{"compound": "Li₃Ba₃SbBi₂", "space_group": "P6̄2m", "method": "HSE06 hybrid DFT", "direction-averaged hole mass m_h (harmonic mean) [m0]": 0.213}
{"compound": "Sc3Ag3Te4Se2", "space_group": "C2/m", "method": "r2SCAN meta-GGA", "direction-averaged hole mass m_h (harmonic mean) [m0]": 0.257, "G_VRH [GPa]": 20.61, "isotropic Young's modulus in the Voigt–Reuss–Hill (VRH) scheme [GPa]": 55.28, "mixing energy relative to ScAgTe₂ and ScAgSe₂ in the P3̄m1 structure [meV atom⁻¹]": 6.750, "ν_H": 0.341, "longitudinal sound speed in the polycrystalline material [km s⁻¹]": 3.702}
{"compound": "Al₂Zn₃Te₆", "space_group": "R3", "method": "GAM", "direction-averaged hole mass m_h (harmonic mean) [m0]": 0.639}
{"compound": "ordered ZnSe₀.₂₅Te₀.₇₅", "space_group": "Cm", "method": "DFT-LDA", "direction-averaged hole mass m_h (harmonic mean) [m0]": 0.233}
{"compound": "GaRb₄I₅", "space_group": "I4", "method": "DFT-LDA", "direction-averaged hole mass m_h (harmonic mean) [m0]": 2.140}
{"compound": "ZnPbTe₂", "space_group": "P3m1", "system": "2D form, 1L", "method": "TASK", "direction-averaged hole mass m_h (harmonic mean) [m0]": 1.059}
{"compound": "K₄Tl₃CsS₄", "space_group": "Pm", "method": "DFT (PBEsol)", "direction-averaged hole mass m_h (harmonic mean) [m0]": 1.565, "median energy of optical excitations [eV]": 4.139}
{"compound": "CaK₂Br₄", "space_group": "C2/m", "method": "DFT-LDA", "direction-averaged hole mass m_h (harmonic mean) [m0]": 0.950, "G_VRH [GPa]": 10.18, "isotropic Young's modulus in the Voigt–Reuss–Hill (VRH) scheme [GPa]": 26.04, "ν_H": 0.278, "longitudinal sound speed in the polycrystalline material [km s⁻¹]": 3.099}